Computed values

| crystal | symmetry | system | method | remark | result |
|---|---|---|---|---|---|
| ScAuCuGa (110) surface | F4̄3m, #216 | 4.5 Å film | r2SCAN | - | mean distance to the nearest neighbour 2.638 Å; distance between the film's outermost nuclei 2.406 Å; shortest distance between two atoms 2.620 Å |
| tavorite LiNiSO₄F | - | - | BEEF-vdW | doubtful | calculated widest gap near the Fermi level 2.843 eV |